First-principles data

1. a Ge dangling bond (backed by two Si and one Ge) near the interface of SiO2 on relaxed Si0.5Ge0.5(001), 0.9 Å into the Si0.5Ge0.5 from interface 1, total charge 0, reaction: Ge-H + H′2 → Ge-H′ + HH′: r2SCAN meta-GGA (remark: one path at one site in one model; the same calculation in HSE06 missed its lab check) energy of reaction (final minus initial state) 0.00 eV
2. InGaZnO4 (amorphous, surface OH: 6.9 nm⁻²), band of the Ga-O stretch of OH bonded to Ga (mixed with the bend of OH bonded to two Zn; the lower in wavenumber of 2 such; 2 modes per cell) at the reacting site before the step O-H* + HfCl4 → O-HfCl3* + HCl, 1.2 nm² surface cell: DFT (PBEsol) (remark: such values missed their lab check in r2SCAN+rVV10; one small patch, and a learned potential made the glass) intensity-weighted centroid of the harmonic frequencies 615 cm⁻¹
3. 3C-silicon carbide in F-43m, #216, Mn_{i} diffusion, path: the lowest for long-range travel, charge +1: HSE06 hybrid DFT (remark: a change of spin could lower the barrier; not checked against measurements) minimum eigenvalue of ΔP_ij = P_ij(saddle) − ⟨P_ij(ground state)⟩, averaged over orientations, P being the elastic dipole tensor (positive for expansion) -2.8 eV, ΔP_2 (ΔP_1 ≤ ΔP_2 ≤ ΔP_3), principal values of the saddle-point elastic dipole minus the orientation-averaged ground-state dipole, positive = expansive 9.0 eV, maximum eigenvalue of the elastic dipole difference P_saddle − ⟨P_gs⟩, with ⟨ ⟩ the average over orientations (positive = expansive) 28.3 eV
4. w-aluminum nitride, aluminum-site titanium adjacent to aluminum-site hafnium, charge -1, spin 3/2, about C1 symmetry, nucleus: Al with 4 N at 1.80 to 1.91 Å, 3.2 Å from the atom with the most spin: HSE06 hybrid DFT (remark: the ground state is unsure; the isotropic part lacks core polarization) ²⁷Al principal hyperfine constant A_ii (smallest in magnitude) 16.0 MHz, intermediate-magnitude principal value of the ²⁷Al hyperfine tensor 16.4 MHz, largest-magnitude principal component of A(²⁷Al) 19.3 MHz
5. α-quartz GeO2 in P3121, P on Ge's site next to a vacancy of O, charge -1, C1 symmetry, local vibrational mode: the 4th highest of 7, in a phonon gap: r2SCAN meta-GGA (remark: its lab check passed, but had no case like this) ω_harm 658 cm⁻¹
6. HfCpCl2 adsorbed on Hf/N-terminated HfN(100): RPBE//rev-vdW-DF2 (remark: the same calculation in rev-vdW-DF2 missed its lab check) formation energy w.r.t. Hf(s) + CH4(g) + HCl(g) + H2(g) 1.72 eV
7. a-Ga-Zn-O (cation ratio Ga:Zn = 1:1), Ga atom (bonded to 5 O; 3.95 Å from the defect) at an O vacancy holding one H (charge +1; as H on metal; the missing O was bonded to 1 Ga and 3 Zn; nearest metals Zn at 2.0 Å, Zn at 2.0 Å, Ga at 2.1 Å, Zn at 2.1 Å and Ga at 3.2 Å): r2SCAN meta-GGA (remark: such values missed their lab check; a learned potential made the glass) ⁷¹Ga C_Q 11.4 MHz, electric field gradient asymmetry parameter 0.62
8. SiO2 on the polar faces of GaN, O atom (bonded to 3 Ga at 1.91 to 1.95 Å; 0.3 Å from the defect's centre; 1.4 Å into the GaN from the interface at the Ga face (0001) of GaN) at an N vacancy (charge -1; 1.3 Å into the GaN from the interface at the Ga face (0001) of GaN) in a stack: HSE06 hybrid DFT (remark: one small model of the interface; atoms move off their sites) ground-state O partial charge from intrinsic atomic orbitals -0.73 e
9. baddeleyite (zirconium dioxide), oxygen-site chlorine adjacent to oxygen-site carbon, charge 0, spin 1/2, on the O site with 4 Zr at a mean 2.21 Å and the O site with 3 Zr at a mean 2.09 Å, about C1 symmetry, nucleus: Zr with 5 O at 2.06 to 2.26 Å, 1 C at 2.31 Å and 1 Cl at 2.43 Å, 2.31 Å from the atom with the most spin: HSE06 hybrid DFT (remark: this charge is never the stable one) N_f↑ − N_f↓ in the atom's PAW sphere 0.001 electrons
10. scandium trialuminide in Pm-3m, #221, L1_2 structure, uniaxial strain normal to (110), lateral lattice fixed: r2SCAN meta-GGA (remark: past the first instability in r2SCAN) strain energy at 42% tensile strain 577.8 meV/atom
11. tungsten carbide in P-6m2, #187, WC prototype, tensile loading in the [0001] direction at fixed hydrostatic pressure P = 4 GPa, other stresses relaxed, stress and strain referenced to equilibrium at P: r2SCAN meta-GGA minimum eigenvalue of the acoustic tensor at 10% tensile strain 203.1 GPa, minimum eigenvalue of the acoustic tensor at 12.5% tensile strain 169.0 GPa
12. reaction Ni(dmap)2* → Ni(dmap)* + dmap* on Al-terminated Ni2Al3(10-11), dmap: 1-dimethylamino-2-propoxide: harmonic transition-state theory on RPBE//rev-vdW-DF2 log10 of the forward rate constant in s⁻¹ at 200 °C 8.4, log10 of the forward rate constant in s⁻¹ at 300 °C 9.2, log10 of the forward rate constant in s⁻¹ at 400 °C 9.8, log₁₀(k_−1/s⁻¹), reverse step, per site with θ = 1 for each reacting adsorbate, T = 300 °C -1.4, reactive sticking coefficient at 300 °C (log10) 0.0
13. SiO2 (amorphous, surface OH: 4.1 nm⁻²), band of the Hf-N stretch of N bonded to two C and Hf (mixed with the rock of CH3 bonded to N; symmetric N-C stretch of CH3 bonded to N; one mode per cell) at the reacting site before the step O-H* + (O)2Hf(C5H5)(NMe2)* → (O)3Hf(C5H5)* + HNMe2 (earlier: HfCp(NMe2)3 binds at O-H and loses NMe2 as HNMe2, then the grafted group loses NMe2 as HNMe2 to another O-H), 1.5 nm² surface cell: rev-vdW-DF2 (remark: not checked against measurements; one small patch, and a learned potential made the glass) infrared intensity I_⊥ (per cell, field perpendicular to the surface plane) 1.3 km/mol
14. Ge(110):F (1 F per top Ge), etch step (*Ge)GeF3 + *Ge-F → *Ge + *Ge + GeF4(g) (GeF4 leaving, with a neighbour's F; once the site has reacted with 2 F2), cell area 1.36 nm²: HSE06-D3(BJ)//r2SCAN+rVV10 (remark: r2SCAN+rVV10 missed its lab check on desorption; a better way to the gas may need less; may include the relief of strain in an etched pit; other bonds change too) desorption energy of the gas-phase product -0.17 eV
15. amorphous 3:2:1 indium-gallium-zinc oxide, O atom (bonded to 2 In and 2 Ga; 3.64 Å from the defect) at interstitial H (charge -1; as a hydroxyl; nearest metals Ga at 2.4 Å, In at 2.8 Å, Zn at 2.9 Å, Zn at 3.0 Å and Ga at 3.6 Å): r2SCAN meta-GGA (remark: such values missed their lab check; a learned potential made the glass; it may ionize in a larger cell; metals trap two of the electrons, and in HSE06 such forms are almost never as stable as charge +1; includes a lasting rearrangement of the glass) ¹⁷O NMR quadrupolar coupling parameter C_Q 2.16 MHz, electric field gradient asymmetry parameter 0.40
16. wet-chemical scission of the aluminum silicate model compound Al(OH)2(H2O)–OSi(OH)3 at its Al–O bond by aqueous H2O2 along a pathway that conserves the O–O bond, 3 additional explicit H₂O, etchant at 1 mol L⁻¹, path starting with binding of the new group at the metal center: ωB97M-V/SMD//B3LYP-D4 (remark: this method missed its lab check; includes the metal's uptake of water; the metal may hold too few waters; forms with a further bridge, which can be much lower, were left out) TS3 electronic energy (H transfer, vs. free reactants) -25.0 kJ mol⁻¹
17. baddeleyite-type hafnia, interstitial hydrogen adjacent to hafnium-site yttrium, charge -1, spin 1/2, about C1 symmetry, nucleus: Hf with 7 O at 2.12 to 2.24 Å and 1 H at 2.33 Å, with the most spin: r2SCAN on HSE06 geometries (remark: hardly checked against measurements for such a metal; this charge is never the stable one; the orbital term is left out, and may be large; the isotropic part lacks core polarization) isotropic hyperfine coupling constant of ¹⁷⁷Hf -16.1 MHz, axial part (A∥ − A_iso)/2 of the ¹⁷⁷Hf hyperfine tensor 5.56 MHz
18. dissociation of adsorbed Cu(CH3NC(CH3)NCH2) into Cu* and CH3NC(CH3)NCH2* on Cu(111): rev-vdW-DF2 (remark: this method missed its lab check) forward activation barrier from the adsorbed reactant 0.29 eV
19. uncoated hexagonal La2O3 (0001), ordered monolayer of the carboxylic acid C9H18O2 (R-COOH → RCOO* + H*, R = octyl, H* on a surface anion): optB88-vdW on rev-vdW-DF2 geometries (remark: not checked against measurements; a small difference, which magnifies errors; at one density or more, includes a rearrangement of the surface) incremental reaction energy per added molecule (2.99 → 3.74 nm⁻², negative if exothermic) -3.4 eV, incremental reaction energy per added molecule (3.74 → 4.99 nm⁻², negative if exothermic) -1.5 eV
20. reaction Al(CH3)3* → Al(CH3)2* + CH3* on Al/Ni-terminated NiAl(110) precovered with 1.2 dmap per nm², 1.64 nm² cell, dmap: 1-dimethylamino-2-propoxide: harmonic transition-state theory on rev-vdW-DF2 (remark: this method missed its lab check on clean surfaces' barriers; counts from the reactant's rearranged layer; the top may be too high, as its layer is in a higher form than the reactant's; the search may have missed a lower arrangement of the layer; may be too fast, as any rise to the separated fragments isn't counted) log10 of the reactive sticking coefficient at 300 °C, neglecting site blocking by the layer -0.2
21. polar orthorhombic (Pca21) Hf0.25Zr0.75O2 with Sc on 6.25% of the cation sites and compensating vacancies on 1.56% of the O sites, stress-free, one quasi-random Zr23Hf7Sc2O63 cell, uniform polarization reversal through the tetragonal structure: r2SCAN+rVV10 (remark: not checked against measurements) ΔE_sw (switching barrier) 35.2 meV per formula unit, energy of the switched state relative to the initial state, with the dopant sites unchanged 4.2 meV per formula unit, half of the polarisation reversal 2P_s along the c-axis 49.7 μC/cm²
22. Mg-Mo co-doped m-HfO2 (P21/c), 6.25 cat% Mg and 6.25 cat% Mo, zero external stress, random alloy modelled by one Hf28Mg2Mo2O64 SQS: DFT-LDA (remark: not checked against measurements) shortest edge length of the pseudo-cubic unit cell 5.032 angstrom, intermediate pseudo-cubic cell parameter 5.120 angstrom, longest pseudocubic lattice constant 5.198 angstrom
23. aqueous conversion of [Ce(C7H3NO4)(H2O)6]⁺ (capped square antiprismatic, doublet, ligand bound by 2 carboxyl O and 1 ring N) to [Ce(C7H3NO4)(H2O)4]⁺ (capped trigonal prismatic, doublet, ligand bound by 2 carboxyl O and 1 ring N), balanced by liquid water; ligand, in any protonation state: dipicolinate: r2SCAN-D4/SMD//B3LYP-D4 with no outer waters (remark: not checked against measurements; Ce's f orbital was held fixed, which can move it by several kJ/mol) change in standard Gibbs free energy at 25 °C 15.2 kJ mol⁻¹
24. amorphous 1:4:1 indium-gallium-zinc oxide, Ga atom (neighbours O at 1.84, 1.88, 1.93, 1.94 and 2.17 Å; nearest metal Zn at 2.90 Å; 2.62 Å from the defect) at interstitial H (charge +1; as a hydroxyl; nearest metals Zn at 2.5 Å, Ga at 2.5 Å, Ga at 2.6 Å, Zn at 2.6 Å and Ga at 2.7 Å): LAK ΔSCF on r2SCAN geometries (remark: not checked against measurements; a learned potential made the glass; without the cell's charged background, about 0.2 eV higher per unit of positive charge) Ga 2p binding energy relative to the average for gallium in the defect-free film 0.26 eV